Calculated properties

* a shorted capacitor of polar (Pca21) Hf0.5Zr0.5O2 (111) between Ru(0001) electrodes, 6 cation planes thick, ordered alloy, hcp Ru strained to fit the film, abrupt single-domain model, polarization counted from cubic fluorite, with V in place of all the outermost cations and 1/2 O added for each outermost cation at its top interface, polarized away from the top interface, planes counted from the interface that the polarization points away from: r2SCAN+rVV10 (remark: not checked against measurements) out-of-plane polar cation–anion displacement δz in cation plane 1 0.26 angstrom, out-of-plane polar cation–anion displacement δz in cation plane 2 0.16 angstrom, out-of-plane polar cation–anion displacement δz in cation plane 3 0.16 angstrom, out-of-plane polar cation–anion displacement δz in cation plane 4 0.16 angstrom, out-of-plane polar cation–anion displacement δz in cation plane 5 0.16 angstrom, out-of-plane polar cation–anion displacement δz in cation plane 6 0.21 angstrom
* a shorted capacitor of wurtzite Al0.67Sc0.33N (0001) between Ti-ended TiN(111) electrodes, 8 cation planes thick, ordered alloy with zigzag chains of the rarer cation, rock-salt TiN strained to fit the film, abrupt single-domain model, polarized from bottom to top, with one N vacancy in the layer of cation plane 5 from the bottom, one per 55 Å², neutral cell, planes counted from the interface that the polarization points away from: r2SCAN+rVV10 (remark: not checked against measurements; the electrode is strained by up to 5.6%) out-of-plane polar cation–anion displacement δz in cation plane 1 0.59 angstrom, out-of-plane polar cation–anion displacement δz in cation plane 2 0.47 angstrom, out-of-plane polar cation–anion displacement δz in cation plane 3 0.47 angstrom, out-of-plane polar cation–anion displacement δz in cation plane 4 0.48 angstrom, out-of-plane polar cation–anion displacement δz in cation plane 5 0.54 angstrom, out-of-plane polar cation–anion displacement δz in cation plane 6 0.58 angstrom
* a shorted capacitor of polar (Pca21) Hf0.5Zr0.5O2 (111) between Ir(111) electrodes, 6 cation planes thick, ordered alloy, fcc Ir strained to fit the film, abrupt single-domain model, polarization counted from cubic fluorite, with 1/2 O added for each outermost cation at its top interface, polarized away from the top interface, planes counted from the interface that the polarization points away from: r2SCAN+rVV10 (remark: not checked against measurements) out-of-plane polar cation–anion displacement δz in cation plane 1 0.12 angstrom, out-of-plane polar cation–anion displacement δz in cation plane 2 0.14 angstrom, out-of-plane polar cation–anion displacement δz in cation plane 3 0.14 angstrom, out-of-plane polar cation–anion displacement δz in cation plane 4 0.14 angstrom, out-of-plane polar cation–anion displacement δz in cation plane 5 0.14 angstrom, out-of-plane polar cation–anion displacement δz in cation plane 6 0.20 angstrom